First-principles data

Within r2SCAN meta-GGA, V4W (#87) is found to have a volume per atom of 13.8 Å3/atom.